{"compound": "monoclinic Ta4O", "space_group": "C2/m, monoclinic", "method": "GGA-PBEsol", "density ρ [g cm⁻³]": 16.14, "energy relative to competing phases [meV/atom]": 71, "DOS at E_F [per eV per atom]": 0.50}
{"compound": "cubic Sc3ZrC3O", "space_group": "Pm-3m, cubic", "method": "r²SCAN", "density ρ [g cm⁻³]": 4.65, "energy relative to competing phases [meV/atom]": 36, "E_coh [eV/atom]": 6.87, "DOS at E_F [per eV per atom]": 0.26}
{"compound": "orthorhombic Ac2BiO2", "space_group": "Cmce, orthorhombic", "method": "r²SCAN", "density ρ [g cm⁻³]": 8.78, "energy relative to competing phases [meV/atom]": -110, "E_coh [eV/atom]": 5.88}
{"compound": "rhombohedral Sr6YGa(BO3)6", "space_group": "R-3, rhombohedral", "method": "r²SCAN", "density ρ [g cm⁻³]": 4.40, "energy relative to competing phases [meV/atom]": -16, "E_coh [eV/atom]": 6.36}